r²SCAN+rVV10 on rev-vdW-DF2 geometries gives an ordered monolayer of the carboxylic acid C9H18O2 (R-COOH → RCOO* + H*, R = octyl, H* on a surface anion) on bare hex-La2O3(0001) (4.99 molecules per nm², 2 per cell) (remark: not checked against measurements; includes a rearrangement of the surface) a reaction energy per molecule (from the uncoated surface and the gas, negative if favourable) of -2.50 eV.

r2SCAN meta-GGA predicts that Fe_Al at the Sb core of the 30° Shockley partial dislocation in cubic AlSb (F-43m) (Burgers vector 1/6⟨112⟩, line along ⟨110⟩, glide plane (111), core structure: glide set, with its core atoms paired along the line, one defect per 17.5 Å of line) (remark: this method missed its lab check in Si) has a binding energy to the dislocation (positive if they attract, charge 0) of 0.23 eV.

rev-vdW-DF2 gives a cluster of 3 Bi atoms on the bare GaAs(110) surface (unreacted with the surface) (remark: the same calculation in r2SCAN+rVV10 missed its lab check) an energy of the heaped or upright form less the flat-lying form of 0.65 eV.

r2SCAN meta-GGA gives the Al_Ge–Y_Ge center in quartz-type GeO2 (charge 0) a Bader charge of O (one atom 4.0 Å from the defect's centre) of -1.30 e and a Bader charge of O (one atom 4.5 Å from the defect's centre) of -1.26 e.

HSE06 hybrid DFT predicts that the Be_B–Si_B center in hexagonal BN (at the measured lattice, charge -1, spin 1/2, about C1 symmetry, nucleus: N with 1 B at 1.40 Å, 1 Be at 1.57 Å and 1 Si at 1.66 Å, 1.66 Å from the atom with the most spin) (remark: this charge is never the stable one) has an isotropic ¹⁴N hyperfine coupling a of 12.0 MHz, an axial ¹⁴N hyperfine coupling b (A∥ = a + 2b) of 5.37 MHz, a quadrupole coupling eQVzz/h of ¹⁴N of -2.00 MHz, a field-gradient asymmetry η of 0.74, a net spin on the atom (in its Voronoi cell) of 0.095 electrons and a net s spin on the atom (in its PAW sphere) of 0.005 electrons.

r2SCAN meta-GGA predicts that a Ga atom (neighbours O at 1.91, 1.96, 1.98 and 2.05 Å; H at 1.58 Å; nearest metal Ga at 2.91 Å; 1.58 Å from the defect) at an O vacancy with one H 2.2 Å away (charge -1; as H on metal; the missing O was bonded to 3 Ga; the metals nearest to the vacant site are Ga at 1.5 Å, Ga at 1.6 Å, Ga at 2.2 Å, In at 3.2 Å and Ga at 3.4 Å) in amorphous In-Ga oxide (In:Ga = 1:5) (remark: not checked against measurements; a learned potential made the glass; metals trap two of the electrons, and in HSE06 such forms are almost never as stable as charge +1; without the cell's charged background, about 0.2 eV higher per unit of positive charge; with the core hole its sign may differ) has an initial-state Ga 1s binding-energy shift (relative to its element's mean in the defect-free film) of -0.08 eV and an initial-state Ga 1s binding-energy shift (relative to the same atom without the defect) of -0.55 eV.

r²SCAN+rVV10 on rev-vdW-DF2 geometries gives an ordered monolayer of the aminosilane C10H12F5NSi (O-H* + R-SiMe2(NMe2) → O-SiMe2R* + HNMe2, R = pentafluorophenyl) on hydroxylated (0001) surface of α-Al2O3 with a bridging OH coverage of 15.3 per nm² (3.41 molecules per nm², 2 per cell) (remark: not checked against measurements; includes a rearrangement of the surface) a reaction energy per molecule (from the uncoated surface and the gas, negative if favourable) of 1.05 eV.

ωB97M-V/SMD//B3LYP-D4 predicts that the oxidation of the Si–Ge bond in the SiGe cluster model SiH(GeH3)(OH)-GeH3 by ClO⁻ in water (3 further explicit waters, etchant at 1 mol/L, one-step oxidation) (remark: this method missed its lab check; only the oxidant's O transfer was searched, and its Cl transfer may be much faster; ωB97M-V's barriers for Ge and SiGe are far above those from measured etch rates) has a Gibbs energy barrier at 25 °C (largest rise from the reactants or any minimum reached first) of 39.4 kJ/mol, a log10 of the Eyring rate per bond in s⁻¹ (25 °C, 1 mol/L of etchant) of 5.9 and a log10 of the second-order Eyring rate constant per bond in L mol⁻¹ s⁻¹ (25 °C, dilute limit) of 5.9.

HSE06-D3(BJ) on r²SCAN+rVV10 geometries predicts that a bilayer of MoSSe (S-Mo-Se from the bottom) on MoSSe (Se-Mo-S from the bottom) in AbA BcB stacking (at +2% biaxial strain, sites lettered from the bottom, anions in capitals) (remark: not checked against measurements) has an electrostatic potential step (vacuum above minus below) of -64.4 mV.

HISS predicts that an Al vacancy near the heterointerface of Al0.5Ga0.5N grown pseudomorphically on GaN(0001) (1.0 Å into the Al0.5Ga0.5N from interface 2, the N face, (000-1), of GaN against Al0.5Ga0.5N, at a site bonded to 4 N) (remark: one site in one model; the defect moves or rebonds away from this site; not converged with the cell's size; the same calculation in HSE06 missed its lab check) has an effective correlation energy U (charge +3) of 0.90 eV.

r²SCAN+rVV10 predicts that Mn_3/β-Si3N4(10-10) with surface NH2 and NH densities of 4.5 and 4.5 nm⁻², respectively (lowest heaped or upright form) (remark: may include a change of the surface itself) has a shortest Mn-Mn distance within the cluster of 2.46 Å, a shortest distance to a surface N atom of 2.19 Å, a net Bader charge on the cluster of 0.26 e, a net Hirshfeld spin moment on the cluster of 3.1 μB and an adhesion energy against the free cluster frozen in this shape (positive if bound) of 2.19 eV.

collision-limit rate theory on PBE0-D3(BJ)//ωB97X-D3(BJ) gives the gas-phase reaction RhCl(CO)2 + HBr → RhBr(CO)2 + HCl (remark: the same calculation in ωB97M-V missed its lab check on rates; no saddle was found, and the real rate may be far lower) a log10 of an upper bound on the rate constant in cm³ molecule⁻¹ s⁻¹ (100 °C, high-pressure limit) of -9.5, a log10 of an upper bound on the rate constant in cm³ molecule⁻¹ s⁻¹ (200 °C, high-pressure limit) of -9.5, a log10 of an upper bound on the rate constant in cm³ molecule⁻¹ s⁻¹ (300 °C, high-pressure limit) of -9.4 and a log10 of an upper bound on the rate constant in cm³ molecule⁻¹ s⁻¹ (400 °C, high-pressure limit) of -9.4.

HSE06 hybrid DFT gives the point defect C_As in luzonite AlGa3As4 (an ordered alloy) (remark: not checked against measurements) a highest stable charge of 0.00 e and a lowest stable charge of -1 e.

r²SCAN+rVV10 predicts that a cluster of 5 nickel atoms on the tungsten (110) surface with half a monolayer of oxygen ordered (2×1) in threefold hollow sites (unreacted with the surface) (remark: this method missed its lab check; a larger cell may hold a lower, longer shape; rests on an intact structure that is metastable against reacting with the surface; the flat form isn't level) has an energy of the heaped or upright form less the flat-lying form of 0.51 eV.

RPBE//rev-vdW-DF2 gives CH3CH on the Al-terminated (110) surface of D0₂₃ ZrAl3 (remark: the same calculation in rev-vdW-DF2 missed its lab check) a formation energy (against CH4(g) and H2(g)) of 1.67 eV.

r2SCAN meta-GGA gives an O atom (bonded to 3 In and 1 Ga; to 2 In and 2 Ga without the defect; 3.52 Å from the defect) at an O vacancy holding one H (charge -1; as H on metal; the missing O was bonded to 2 In and 2 Ga; nearest metals Ga at 1.8 Å, In at 2.3 Å, In at 2.6 Å, Ga at 3.4 Å and Ga at 3.5 Å) in In-Ga-O in the amorphous phase (In:Ga at. ratio 3:1) (remark: such values missed their lab check; a learned potential made the glass; the structure isn't a minimum in HSE06; it may ionize in a larger cell; metals trap two of the electrons, and in HSE06 such forms are almost never as stable as charge +1; includes a lasting rearrangement of the glass) a quadrupole coupling C_Q of ¹⁷O of -3.48 MHz and a field-gradient asymmetry η of 0.35.

optB88-vdW//rev-vdW-DF2 predicts that CH3CH2OH* → CH3CHOH* + H* on Mo(110) already carrying 2.9 × 10¹⁴ (CH3)3CN/cm² (1.75 nm² cell) (remark: the same calculation in rev-vdW-DF2 missed its lab check on clean surfaces' barriers; the clean surface's cell may differ in width) has an energy of the transition state less that on the clean surface, both relative to the gas of 0.33 eV.

HSE06 on r²SCAN geometries predicts that an O atom (bonded to 4 In; 3.74 Å from the defect) at interstitial H (charge -1; as a hydroxyl; nearest metals In at 2.5 Å, In at 2.6 Å, In at 2.7 Å, In at 2.8 Å and In at 2.9 Å) in In2O3 (amorphous) (remark: such values missed their lab check; a learned potential made the glass; it may ionize in a larger cell; metals trap two of the electrons, and in HSE06 such forms are almost never as stable as charge +1; includes a lasting rearrangement of the glass) has a quadrupole coupling C_Q of ¹⁷O of 2.53 MHz.

r2SCAN meta-GGA predicts that the Ag_Cu-B_i pair in cubic Cu (Fm-3m) (108-site supercell, 2.93 Å apart, sharing 3 host neighbours, B beside 6 Cu) has a shortest B-Cu distance of 1.94 Å.

r²SCAN ΔSCF gives an O atom (neighbours Zn at 1.97 Å (which has 4 O), Zn at 2.10 Å (5 O), In at 2.10 Å (6 O), In at 2.15 Å (5 O)) in amorphous In-Ga-Zn oxide (In:Ga:Zn = 5:1:3) (defect-free, quenched sample 6) (remark: not checked against measurements; a learned potential made the glass) a core-level O 1s binding-energy shift (relative to its element's mean in the defect-free film) of -0.06 eV.

ωB97M-V/SMD//B3LYP-D4 predicts that the oxidative attack of aqueous H2O2, together with NH3, on the Si–Ge bond of the SiGe model cluster SiH(GeH3)(OH)-GeH3 (3 further explicit waters, etchant at 1 mol/L, its parts already together, multistep oxidation) (remark: this method missed its lab check; the change with temperature is unreliable; ωB97M-V's barriers for Ge and SiGe are far above those from measured etch rates) has a Gibbs energy barrier at 80 °C (largest rise from the reactants or any minimum reached first) of 58.1 kJ/mol and a log10 of the Eyring rate per bond in s⁻¹ (80 °C, 1 mol/L of preassociated etchant) of 4.3.

TASK predicts that interstitial H near the interface of HfO2 on In-terminated InP(001) (1.3 Å into the InP from interface 2, the lower cation-terminated (001) face of InP against HfO2, bonded to 1 O at charge +1, bonded to 1 Hf + 1 In at charge -1) (remark: one site in one model; shallow levels aren't counted; its depth differs with its charge) has a stable charge across the gap of InP of 1 e.

DD-r²SCAN + one-dimensional multiphonon theory with HSE06 coupling predicts that the point defect N_i in monoclinic ZrO2 (net spin 1 μB at charge -2 and 0 μB at charge -3) (remark: one charge is never the lowest (negative U); the carrier changes its orbital on the way; other routes probably dominate; such values missed their lab check badly, and real capture can be far faster) has a direct multiphonon capture cross-section at 300 K (electron capture at charge -2) of 3.4e-23 cm².

r²SCAN ΔSCF on r²SCAN+rVV10 geometries predicts that a W atom (bonded to 4 N, and to Ir of the surface) of intact adsorbed W(NtBu)2(NMe2)2 on Ir(111) (clean surface) (coverage 0.63 per nm²) (remark: not checked against measurements; less sure for a transition metal in a compound) has a core-level W 4f7/2 binding-energy shift (relative to W bonded to 4 N in gaseous W(NtBu)2(NMe2)2, after adding the adsorbate-free surface's work function) of -0.05 eV, an initial-state part of the W 4f7/2 shift (relative to W bonded to 4 N in gaseous W(NtBu)2(NMe2)2, after adding the adsorbate-free surface's work function) of 2.26 eV and a final-state (screening) part of the W 4f7/2 shift (relative to W bonded to 4 N in gaseous W(NtBu)2(NMe2)2, after adding the adsorbate-free surface's work function) of -2.31 eV.

r²SCAN ΔSCF on r²SCAN+rVV10 geometries gives a C atom (in a molecule with no bond to the surface; bonded to H and 2 C; one of 2 alike) of intact adsorbed Ni(acac)2 on α-cristobalite SiO2(101) slab with single (Q3) silanols at a coverage of 4.9 nm⁻² (coverage 0.61 per nm²) (remark: not checked against measurements) a core-level C 1s binding-energy shift (relative to C bonded to H and 2 C in gaseous Ni(acac)2) of 0.50 eV, an initial-state part of the C 1s shift (relative to C bonded to H and 2 C in gaseous Ni(acac)2) of 1.00 eV and a final-state (screening) part of the C 1s shift (relative to C bonded to H and 2 C in gaseous Ni(acac)2) of -0.50 eV.

harmonic transition-state theory on rev-vdW-DF2 gives SiH(CH3)3* dissociation to SiH(CH3)2* + CH3* on CH3-precovered Ru(0001) (5.9 CH3 nm⁻²) (1.02 nm² cell) (remark: this method missed its lab check on clean surfaces' barriers; an adsorbed state may be short-lived; only an estimate, as no saddle converged; may be too fast, as any rise to the separated fragments isn't counted) a log10 of the forward rate constant in s⁻¹ (200 °C) of 4.5, a log10 of the forward rate constant in s⁻¹ (300 °C) of 5.6 and a log10 of the forward rate constant in s⁻¹ (400 °C) of 6.4.

transition-state theory on HSE06-D3(BJ)//r²SCAN+rVV10 gives the ligand transfer F* + SiI4 → I* + SiFI3, which hands I to a top Li atom (originally bonded to 5 F) on LiF (100) (1.18 nm² cell) (remark: r2SCAN+rVV10 missed its lab check on barriers; the products lie above the transition state) a log10 of the rate of crossing the barrier in s⁻¹ (from the gas at 1 Torr, per free site, 150 °C) of -0.4, a log10 of the rate of crossing the barrier in s⁻¹ (from the gas at 1 Torr, per free site, 250 °C) of -0.3, a log10 of the rate of crossing the barrier in s⁻¹ (from the gas at 1 Torr, per free site, 350 °C) of -0.2, a log10 of the rate constant of crossing the barrier in s⁻¹ (from the adsorbed state, 150 °C) of 1.2, a log10 of the rate constant of crossing the barrier in s⁻¹ (from the adsorbed state, 250 °C) of 3.3 and a log10 of the rate constant of crossing the barrier in s⁻¹ (from the adsorbed state, 350 °C) of 4.8.

HSE06 hybrid DFT gives an As vacancy near the interface of pseudomorphic In0.5Ga0.5As on InP(001) (0.8 Å into the In0.5Ga0.5As from interface 1) (remark: one site in one model; shallow levels aren't counted) a stable charge across the gap of In0.5Ga0.5As of 1 e.

optB86b-vdW on r²SCAN geometries gives vacancy-mediated migration of Ru in hexagonal NbSi2 (P6222) (on Nb's site, paired with a vacancy of Nb) (remark: the same calculation in r2SCAN missed its lab check; an upper bound) an activation energy of diffusion at a fixed vacancy concentration of 4.63 eV.

RPBE//r²SCAN+rVV10 predicts that the etch step CH2F2(g) → CH2F (on 1 Ge) + F (on 1 Ge) (CH2F2 breaking its C-F bond) on bare Ge(111), with adatoms and rest atoms (2×2) (1.66 nm² cell) (remark: not checked against measurements) has an activation barrier (from the adsorbed state) of 1.34 eV, a transition-state energy (relative to the separated reactants) of 1.43 eV, a reverse barrier of 2.33 eV and an overall barrier (largest rise from any state to a later one) of 1.43 eV.

rev-vdW-DF2 predicts that the band of the symmetric B-H stretch of BH2 bonded to two Si (one mode per cell) at the reacting site after the step BH3(g) → BH2* + H* (at neighbouring atoms of two dimers in one row (bare Si and bare Si)) on otherwise H-passivated Si(001)-(2×1) surface (2.4 nm² cell) (remark: the product may have lower forms) has a mean length of the stretching bonds of 1.205 Å.

r2SCAN meta-GGA gives C on Si's site next to Ga on Si's site in 4H-SiC (P63mc) (4H polytype, charge -1, on the Si site with 4 C at 1.89 to 1.90 Å and the Si site with 4 C at 1.88 to 1.89 Å) (remark: such values missed their lab check) an initial-state C 1s binding-energy shift from the perfect crystal (one atom 3.1 Å from the defect's centre, the higher in value of 2 sorts there) of 0.37 eV, an initial-state Si 2p binding-energy shift from the perfect crystal (mean over 2 atoms 3.5 Å from the defect's centre) of -0.54 eV, an initial-state Si 2p binding-energy shift from the perfect crystal (one atom 3.9 Å from the defect's centre) of -0.55 eV, an initial-state Si 2p binding-energy shift from the perfect crystal (mean over 2 atoms 4.0 Å from the defect's centre) of -0.29 eV, an initial-state Si 2p binding-energy shift from the perfect crystal (one atom 4.1 Å from the defect's centre) of -0.52 eV and an initial-state Si 2p binding-energy shift from the perfect crystal (one atom 4.5 Å from the defect's centre) of -0.31 eV.